First-principles data

MoSi3C4 (Cm), neutral C-on-Si antisite (site 5 of 6), 32-atom cell | DFT (PBE) | mean outward shift of the defect site's first shell of neighbours: -0.196 Å | largest shift of a host atom: 0.276 Å
CoCuSi2 (Pmn21, No. 31), (100) surface, 10.2 Å film | DFT (PBE) | density of states within about 0.2 eV of the Fermi level: 0.460 states/eV per atom